Simulation summary

When monoclinic (P21/c) Hf0.25Zr0.75O2 (stress-free, one quasi-random Zr24Hf8O64 cell) is calculated with DFT-r2SCAN, the shortest cell edge in the pseudocubic setting is 5.146 Å, the intermediate axis length of the pseudocubic unit cell is 5.210 Å and the long-axis lattice parameter of the pseudocubic cell is 5.326 Å. We ran DFT-HSE06 on P21/c-phase ZrO2 with 6.25% of cation sites La, 3.12% of cation sites Ge and 1.56% of O sites vacant to compensate charge (σ = 0, single SQS configuration, Zr29La2GeO63) (remark: not checked against measurements) and found that its shortest cell edge in the pseudocubic setting is 5.198 Å, its intermediate axis length of the pseudocubic unit cell is 5.216 Å and its long-axis lattice parameter of the pseudocubic cell is 5.362 Å. When ZrO2:Ce (6.25 cat%) in the monoclinic P21/c phase (in-plane cell vectors of the polar phase's (111) plane scaled by +1% biaxial strain, own orientation of lowest energy, one special quasi-random Zr30Ce2O64 cell) is calculated with DFT (LDA) (remark: not checked against measurements), the shortest cell edge in the pseudocubic setting is 4.935 Å, the intermediate axis length of the pseudocubic unit cell is 5.060 Å and the long-axis lattice parameter of the pseudocubic cell is 5.296 Å. When tetragonal (P42/nmc) Hf0.5Zr0.5O2 with Y on 3.12% of the cation sites and Ta on 3.12% of the cation sites (stress-free, one quasi-random Hf15Zr15YTaO64 cell) is calculated with DFT-HSE06 (remark: not checked against measurements), the shortest cell edge in the pseudocubic setting is 5.071 Å, the intermediate axis length of the pseudocubic unit cell is 5.074 Å and the long-axis lattice parameter of the pseudocubic cell is 5.205 Å.